Formula  Symmetry  System  measured  Functional  Result
Fe9Ge  C2/m, monoclinic  -  -  PBEsol  volume 11.1 Å³ per atom
ordered chalcopyrite zinc tin phosphide  -  molybdenum atom occupying a zinc lattice site, 1 out of 8  ZnSnP2 (chalcopyrite, I-42d): band gap = 1.45 eV (300 K, direct, undoped)  DD-PBE0  computed widest gap near the Fermi level 0.328 eV; computed gap between filled and empty levels 0.328 eV